{"formula": "AlHfNi", "sg": "P-62m", "xc": "r²SCAN", "magnetic moment [μB/atom]": 0.0}
{"formula": "Mg2Ru2Si", "sg": "C2/c", "xc": "r²SCAN", "magnetic moment [μB/atom]": 0.0}
{"formula": "Mn2O5Zn3", "sg": "Cmc21", "xc": "r²SCAN", "magnetic moment [μB/atom]": 0.0}
{"formula": "BeGe2Ti6", "sg": "P-62m", "xc": "r²SCAN", "magnetic moment [μB/atom]": 0.0}